First-principles data

We ran DFT (r2SCAN) on the $\mathrm{F_{i}}$ defect in HfZr$_2$C$_3$ in #164 and found that its ΔM$_{tot}$ of the cell on adding one F atom is 0.00 μB. When the $\mathrm{F_{i}}$ defect in MgRu$_2$O$_6$ in #136 is calculated with DFT (r2SCAN), the ΔM$_{tot}$ of the cell on adding one F atom is 0.99 μB.